MgYB4 [P6/mmm, no. 191], 2/2 superlattice | r²SCAN | enthalpy of formation: -0.37 eV/atom
ordered Cd0.5Zn0.5Au [P4/mmm, no. 123] | MACE-MPA-0 (machine-learned potential) | enthalpy of formation: -0.16 eV/atom
Ta2AgCl12 [P-1] | BEEF-vdW | enthalpy of formation: -1.25 eV/atom
Nb4WC2N3 [P-6m2] | MACE-MPA-0 (machine-learned potential) | enthalpy of formation: -0.68 eV/atom
Ga3In2P2As3 [R3m, no. 160] | r2SCAN+D3(BJ) (remark: doubtful: it includes the strain energy of another functional's geometry) | enthalpy of formation: -0.39 eV/atom
SrMg6Y [P4/mmm] | r²SCAN | enthalpy of formation: -0.01 eV/atom
IrCuSiS4 [Imma, no. 74] | PBEsol | enthalpy of formation: -0.64 eV/atom
Ba2La2Te3S [Cm] | PET-OMAD-S (machine-learned potential) | enthalpy of formation: -1.65 eV/atom
Zn2Ag3Ca [Cmmm, no. 65] | optB88-vdW | enthalpy of formation: -0.28 eV/atom
La2YLuO6 [P-6m2] | SevenNet-l3i5+D3(BJ) (machine-learned potential) | enthalpy of formation: -3.29 eV/atom
Cu2VTeS3 [Cm] | r²SCAN (remark: doubtful: it includes the strain energy of another functional's geometry) | enthalpy of formation: -0.54 eV/atom
CaGa6 [P4/mmm] | HSE06 | enthalpy of formation: -0.27 eV/atom
W2Ge3 [I4/mmm, no. 139] | HSE06 | enthalpy of formation: 0.28 eV/atom
Ba6ZrSe5O3 [Fmm2] | LDA (remark: doubtful: it includes the strain energy of another functional's geometry) | enthalpy of formation: -2.30 eV/atom
V3HfS3Se5 [Pm, no. 6] | LDA (remark: doubtful: it includes the strain energy of another functional's geometry) | enthalpy of formation: -0.92 eV/atom
Sn3BaTe4 [Pm-3m, no. 221] | PET-OMAD-S (machine-learned potential) | enthalpy of formation: -0.59 eV/atom